{"formula": "rhombohedral SrLaNO", "sg": "R3m", "xc": "SCAN+rVV10", "electron band mass [m0]": 0.61}
{"formula": "rhombohedral Ag₃O₂", "sg": "R-3m", "xc": "DFT-r2SCAN", "a [Å]": 6.504, "c-axis length [Å]": 6.768, "mass density [g/cc]": 7.146, "mean NN distance [Å]": 2.025, "avg. distance from Ag to its 2 NNs [Å]": 2.025}
{"formula": "rhombohedral Mg₂Cd₃Se₃Te₂", "sg": "R3m", "case": "-3.6% strain applied along the [0001] axis", "xc": "DFT-r2SCAN", "calculated direct band gap [eV]": 0.957}
{"formula": "orthorhombic Cs₂La₂ZnCdS₆", "sg": "Amm2", "xc": "PET-OMat-S+D3(BJ) (machine-learned potential)", "atomic volume [Å3/atom]": 30}